Calculated properties

DFT-PBE gives KRuHf₂O₆ in C2/m a formation energy from the elements of -2.33 eV/atom.
PET-MAD-S 1.6 (machine-learned potential) gives Y₄Al₄Ge₃Si in Amm2 a formation energy from the elements of -0.72 eV/atom.